DFT results

We ran r2SCAN+rVV10 on Sr3In4Bi4 [Immm] and found that its abs. cross section per particle volume (small sphere in water, 400–700 nm) is 13 μm²/μm³ and its abs. cross section per particle volume (small sphere in water, 700–1350 nm) is 5.5 μm²/μm³.
We ran r2SCAN+U on Sr₂Co(PO₄)₂ [P2₁/c, monoclinic] and found that its G is 31.9 GPa, its modulus of elasticity is 83.9 GPa, its Poisson's ratio ν is 0.31, its density is 4.00 g/cm³, its bulk modulus of elasticity is 72.6 GPa and its universal elastic anisotropy index is 0.56.
When Ag₂Ga₈Al [C2/m, monoclinic] is calculated with r2SCAN, the ε″ (interband, 0.5 eV) is 117, the ε″ (interband, 0.75 eV) is 97, the ε″ (interband, 1 eV) is 69, the ε″ (interband, 1.25 eV) is 49, the ε″ (interband, 1.5 eV) is 45 and the ε″ (interband, 2 eV) is 34.
We ran r2SCAN on Na₂Al₂Si₃O₁₀·2H₂O [Fdd2, orthorhombic] and found that its B/G ratio is 1.60, its longitudinal sound velocity is 6.60 km s⁻¹, its transverse sound velocity is 3.85 km s⁻¹, its average acoustic velocity is 4.27 km s⁻¹, its Debye temperature (Θ_D) is 553 K and its minimum lattice thermal conductivity is 1.5 W/m·K. As measured, it has a longitudinal speed of sound of 6.11 km/s (natrolite, isotropic polycrystalline average) and a transverse speed of sound of 3.53 km/s (natrolite).